The reaction SiH3Cl(g) → SiH3* + Cl* (dissociative adsorption) at two neighbouring top atoms (bare Si and bare Si) on otherwise hydrogen-covered silicon (111) surface (periodic surface cell, 1.15 nm²) was studied in transition-state theory on r2SCAN+rVV10 (remark: this method missed its lab check on barriers), where its base-10 logarithm of the per-site rate (s⁻¹, per free site) of barrier crossing from the gas at 1 Torr and 400 °C equals 2.0, its base-10 logarithm of the per-site rate (s⁻¹, per free site) of barrier crossing from the gas at 1 Torr and 600 °C equals 2.1, its base-10 logarithm of the per-site rate (s⁻¹, per free site) of barrier crossing from the gas at 1 Torr and 800 °C equals 2.1, its base-10 logarithm of the per-site rate (s⁻¹, per free site) of barrier crossing from the gas at 1 Torr and 1000 °C equals 2.2, its log10 of the surface reaction rate constant in s⁻¹, starting from the adsorbed state, at 400 °C equals 10.0 and its log10 of the surface reaction rate constant in s⁻¹, starting from the adsorbed state, at 600 °C equals 10.3.
The etch step (*O)3SiF + COF2(g) → (*O)2SiF2 + *OCOF (COF2 breaking the Si-O back bond) on amorphous SiO2 slab terminated with OH at an areal density of 4.1 nm⁻² (Si center, neighbors before reaction F (1.58 Å), O (1.60 Å), O (1.61 Å) and O (1.63 Å), scission of the 1.63 Å bond, 1.45 nm² cell) was studied in transition-state theory on HSE06-D3(BJ)//r2SCAN+rVV10 with a CCSD(T) cluster correction (remark: r2SCAN+rVV10 missed its lab check on barriers; one patch of a glass that a learned potential made; one site of one small amorphous model; the reference surface relaxed to a lower form; the surface is metastable, as it has a lower form), where its log10 reaction rate (s⁻¹ per free site, from gas, 1 Torr, 25 °C) equals -29.7, its log10 reaction rate (s⁻¹ per free site, from gas, 1 Torr, 250 °C) equals -16.7, its log10 reaction rate (s⁻¹ per free site, from gas, 1 Torr, 600 °C) equals -9.6, its log10 k (k in s⁻¹, reaction from the adsorbed state, 25 °C) equals -25.3, its log10 k (k in s⁻¹, reaction from the adsorbed state, 250 °C) equals -9.8 and its log10 k (k in s⁻¹, reaction from the adsorbed state, 600 °C) equals -1.5.